PET-OMat-S (machine-learned potential) gives CsRbSe [P4/nmm] (3 + 3 superlattice) a formation energy of -1.07 eV/atom.
PET-MAD-S 1.6 (machine-learned potential) predicts that Al2SbAs [Pmm2] (3 + 3 superlattice) has a bulk modulus of 58 GPa.
HSE06@PBE gives a two-dimensional (2D) nanosheet of ordered In₀.₅Ga₀.₅Se₀.₅Te₀.₅ (two layers, parallel, Se over a hollow) a calculated smallest direct gap of 1.700 eV.
HSE06@PBE predicts that RbAu₃PI [P3m1] has a calculated band gap of 0.52 eV.
PET-MAD-S 1.6+D3(BJ) (machine-learned potential) gives a two-dimensional (2D) nanosheet of CdF₂ a formation energy of -2.33 eV/atom.
PET-OMAD-S (machine-learned potential) predicts that Sc₂NbVSi₄ [Pm] (1 + 1 superlattice) has a formation energy of -0.73 eV/atom.
PBE gives ordered TiTa₀.₅Nb₀.₅SiGe [Pmm2] (1 + 1 superlattice) a mean distance from Nb to its 12 nearest neighbours of 2.853 Å.
PBE gives YLuO₃ [P3m1] (1 + 1 superlattice) a volume of 13.2 Å³/atom.
SevenNet-0 (machine-learned potential) gives In2GaAlO6 [R3] an elastic constant C44 of 57.48 GPa, a Poisson's ratio (Hill average) of 0.310, a longitudinal speed of sound in a polycrystal of 6.237 km/s, a transverse speed of sound in a polycrystal of 3.272 km/s and an elastic Debye temperature of 489.0 K.
r²SCAN gives RuIr [P4/mmm] (1 + 1 superlattice) a calculated band gap of 0.00 eV.
LDA predicts that ordered Hf₀.₅Ti₀.₅Si₀.₅Ge₀.₅ [Pm] has a density of states within about 0.4 eV of the Fermi level of 0.351 states/eV per atom.
EAM (force field) predicts that CoPtNi₄Cu₂ [P3m1] (2 + 2 superlattice) has a volume of 11.6 Å³/atom.
PBEsol predicts that TiHfCN [P4/mmm] has a density of states within about 0.4 eV of the Fermi level of 0.302 states/eV per atom.
PBE predicts that ZrSnS₂Se₂ [C2] (1 + 1 superlattice) has a volume of 33.5 Å³/atom.
PBEsol gives a sheet of CoCl2 (two layers, parallel, Cl over a deeper Cl) an electron affinity of 5.70 eV.
PBE+D4 gives a two-dimensional (2D) nanosheet of MgCl₂ an electron affinity of 2.14 eV.
PBE gives ordered TaSn₀.₅Si₀.₅C₂ [P3m1] (1 + 1 superlattice) (remark: doubtful: it includes the strain energy of another functional's geometry) a formation energy of 0.34 eV/atom.
RPBE predicts that CaLa [P4/mmm] (1 + 1 superlattice) has a volume of 41.0 Å³/atom.
PBE predicts that a two-dimensional (2D) nanosheet of PtS₂ (two layers, parallel, S over S) has an electron affinity of 4.67 eV.
LDA predicts that MnCrRhCo [P4/mmm] (2 + 2 superlattice) has a net magnetic moment of 1.69 μB/atom.
r²SCAN predicts that SnPbCSi [Pmm2] (1 + 1 superlattice) has a formation energy of 0.85 eV/atom.
PBE predicts that LaYLuAlO₆ [R3] (1 + 1 superlattice) has a hole mass (harmonic mean over directions) of 2.390 m_e.
PBEsol predicts that Mn₆ZnHgCN [P4mm] (1 + 1 superlattice) (remark: doubtful: it includes the strain energy of another functional's geometry) has a formation energy of -0.04 eV/atom.
PBE gives TiSiGe₂ [P-4m2] a formation energy of 0.35 eV/atom.